Calculated properties

Task: estimate the r²SCAN result for RhIr(BO₃)₂ in R3̄, No. 148.
Answer: principal EFG component Vzz at the B site 2.68 ×10²¹ V/m², absolute value of the nuclear quadrupole coupling constant of boron 2.63 MHz and highest ν_NQR(B) 1.32 MHz

Q: What does r²SCAN give for Y6NiIr in Pmc21?
A: The principal EFG component Vzz at the Ir site is 27.6 ×10²¹ V/m², the EFG asymmetry (Ir) is 0.64, the absolute value of the nuclear quadrupole coupling constant of iridium is 545 MHz and the highest ν_NQR(Ir) is 291 MHz.

Task: estimate the r²SCAN result for Sc6OsZn5 in Cmmm.
Answer: principal EFG component Vzz at the Os site 2.41 ×10²¹ V/m², EFG asymmetry (Os) 0.01, absolute value of the nuclear quadrupole coupling constant of osmium 50.2 MHz and highest ν_NQR(Os) 25.1 MHz

Task: estimate the r2SCAN+rVV10 result for HgGaSeCl in P3m1, No. 156.
Answer: principal EFG component Vzz at the Hg site 1.91 ×10²¹ V/m², EFG asymmetry (Hg) 0.00, absolute value of the nuclear quadrupole coupling constant of mercury 17.9 MHz and highest ν_NQR(Hg) 8.93 MHz

Task: estimate the r²SCAN result for Cs₃HgF₆ in P2₁/c, No. 14.
Answer: principal EFG component Vzz at the Hg site -21.4 ×10²¹ V/m², EFG asymmetry (Hg) 0.15, absolute value of the nuclear quadrupole coupling constant of mercury 200 MHz and highest ν_NQR(Hg) 101 MHz

Q: What does r2SCAN+rVV10 give for Rb₂CdNp₃S₈ in Cm, No. 8?
A: The principal EFG component Vzz at the Cd site is 5.27 ×10²¹ V/m² and the EFG asymmetry (Cd) is 0.73.

Task: estimate the r²SCAN result for CuAuGa₂S₄ in I4̄, No. 82.
Answer: principal EFG component Vzz at the Au site 3.40 ×10²¹ V/m² and EFG asymmetry (Au) 0.00

Task: estimate the r²SCAN result for Pd₈AuSn₆ in R3̄, No. 148.
Answer: principal EFG component Vzz at the Au site 17.6 ×10²¹ V/m², EFG asymmetry (Au) 0.00, absolute value of the nuclear quadrupole coupling constant of gold 232 MHz and highest ν_NQR(Au) 116 MHz

Q: What does r²SCAN give for ScCoIr₂Ga₄ in R3̄m, No. 166?
A: The principal EFG component Vzz at the Ir site is 1.17 ×10²¹ V/m², the EFG asymmetry (Ir) is 0.53, the absolute value of the nuclear quadrupole coupling constant of iridium is 23.2 MHz and the highest ν_NQR(Ir) is 12.1 MHz.

Task: estimate the r²SCAN result for LaPtIn₃ in I4mm, No. 107.
Answer: principal EFG component Vzz at the Pt site -2.41 ×10²¹ V/m² and EFG asymmetry (Pt) 0.00

Q: What does r²SCAN give for Y₂AuZn₃Ga₄ in P4̄m2, No. 115?
A: The principal EFG component Vzz at the Au site is -10.2 ×10²¹ V/m², the EFG asymmetry (Au) is 0.00, the absolute value of the nuclear quadrupole coupling constant of gold is 135 MHz and the highest ν_NQR(Au) is 67.4 MHz.

Q: What does r²SCAN give for Mg₈Pt₂Sn in C2/m, No. 12?
A: The principal EFG component Vzz at the Pt site is -4.57 ×10²¹ V/m² and the EFG asymmetry (Pt) is 0.88.

Task: estimate the r²SCAN result for Cu₂AuZnAl in P2₁/m, No. 11.
Answer: principal EFG component Vzz at the Au site 19.2 ×10²¹ V/m², EFG asymmetry (Au) 0.56, absolute value of the nuclear quadrupole coupling constant of gold 255 MHz and highest ν_NQR(Au) 134 MHz

Task: estimate the r2SCAN+U result for SrMnIrO₆ in P312, No. 149.
Answer: principal EFG component Vzz at the Ir site 9.29 ×10²¹ V/m², EFG asymmetry (Ir) 0.00, absolute value of the nuclear quadrupole coupling constant of iridium 183 MHz and highest ν_NQR(Ir) 91.7 MHz

Q: What does r²SCAN give for NbAuZn₂ in P4/mmm, No. 123?
A: The principal EFG component Vzz at the Au site is 6.75 ×10²¹ V/m² and the EFG asymmetry (Au) is 0.00.

Task: estimate the r²SCAN result for Rb₂IrNb₃O₁₂ in R3̄m, No. 166.
Answer: principal EFG component Vzz at the Ir site -15.7 ×10²¹ V/m² and EFG asymmetry (Ir) 0.00

Q: What does r²SCAN give for Y₂PdPtAl₄ in Amm2, No. 38?
A: The principal EFG component Vzz at the Pt site is 13.6 ×10²¹ V/m² and the EFG asymmetry (Pt) is 0.02.

Task: estimate the r2SCAN+rVV10 result for EuAu2Cl8 in I422.
Answer: principal EFG component Vzz at the Au site -0.92 ×10²¹ V/m², EFG asymmetry (Au) 0.68, absolute value of the nuclear quadrupole coupling constant of gold 12.1 MHz and highest ν_NQR(Au) 6.51 MHz

Task: estimate the r²SCAN result for RhAu₂Zn₂ in Cmmm, No. 65.
Answer: principal EFG component Vzz at the Au site 15.0 ×10²¹ V/m², EFG asymmetry (Au) 0.94, absolute value of the nuclear quadrupole coupling constant of gold 199 MHz and highest ν_NQR(Au) 113 MHz

Task: estimate the r²SCAN result for Ir₂Ga₉ in P2₁/c, No. 14.
Answer: principal EFG component Vzz at the Ir site 4.42 ×10²¹ V/m², EFG asymmetry (Ir) 0.79, absolute value of the nuclear quadrupole coupling constant of iridium 87.2 MHz and highest ν_NQR(Ir) 47.9 MHz

Q: What does r²SCAN give for CaMgPtGa in Cmc21?
A: The principal EFG component Vzz at the Pt site is 24.6 ×10²¹ V/m² and the EFG asymmetry (Pt) is 0.16.

Task: estimate the r2SCAN+rVV10 result for Hg2P2Se6 in C2/c.
Answer: principal EFG component Vzz at the Hg site -21.1 ×10²¹ V/m², EFG asymmetry (Hg) 0.91, absolute value of the nuclear quadrupole coupling constant of mercury 197 MHz and highest ν_NQR(Hg) 111 MHz

Q: What does r²SCAN give for BaSrGa in C2/m?
A: The principal EFG component Vzz at the Ba site is 6.54 ×10²¹ V/m², the EFG asymmetry (Ba) is 0.67, the absolute value of the nuclear quadrupole coupling constant of barium is 37.3 MHz, the highest ν_NQR(Ba) is 20.0 MHz, the principal EFG component Vzz at the Sr site is -1.40 ×10²¹ V/m² and the EFG asymmetry (Sr) is 0.51.

Q: What does r²SCAN give for Ti₅Pt₃ in P6₃/mcm, No. 193?
A: The principal EFG component Vzz at the Pt site is 9.09 ×10²¹ V/m² and the EFG asymmetry (Pt) is 0.14.

Task: estimate the r²SCAN result for Pt₂TiAl in I4/mmm, No. 139.
Answer: principal EFG component Vzz at the Pt site -6.95 ×10²¹ V/m² and EFG asymmetry (Pt) 0.00

Task: estimate the r²SCAN result for Mg₄Au₂In₅ in P2/m, No. 10.
Answer: principal EFG component Vzz at the Au site 16.6 ×10²¹ V/m², EFG asymmetry (Au) 0.53, absolute value of the nuclear quadrupole coupling constant of gold 219 MHz and highest ν_NQR(Au) 115 MHz

Task: estimate the r²SCAN result for Zr₃NiAu₂Al₃ in P6̄2m, No. 189.
Answer: principal EFG component Vzz at the Au site -17.1 ×10²¹ V/m², EFG asymmetry (Au) 0.00, absolute value of the nuclear quadrupole coupling constant of gold 226 MHz and highest ν_NQR(Au) 113 MHz

Task: estimate the r²SCAN result for La₆Mg₂CoRu in Fm3̄m, No. 225.
Answer: principal EFG component Vzz at the Co site 0.00 ×10²¹ V/m²

Task: estimate the r2SCAN+rVV10 result for KHgCdCl₅ in C2/c, No. 15.
Answer: principal EFG component Vzz at the Hg site 10.4 ×10²¹ V/m² and EFG asymmetry (Hg) 0.87

Task: estimate the r²SCAN result for LaIr4B4 in P42/n.
Answer: principal EFG component Vzz at the Ir site -12.2 ×10²¹ V/m² and EFG asymmetry (Ir) 0.63

Task: estimate the r²SCAN result for HfPt₆Sn in P4/mmm, No. 123.
Answer: principal EFG component Vzz at the Hf site -0.50 ×10²¹ V/m², absolute value of the nuclear quadrupole coupling constant of hafnium 40.9 MHz and highest ν_NQR(Hf) 8.76 MHz

Q: What does r²SCAN give for GdZrAu₂Ga₂ in P6̄m2, No. 187?
A: The principal EFG component Vzz at the Au site is 33.0 ×10²¹ V/m², the EFG asymmetry (Au) is 0.00, the absolute value of the nuclear quadrupole coupling constant of gold is 437 MHz and the highest ν_NQR(Au) is 218 MHz.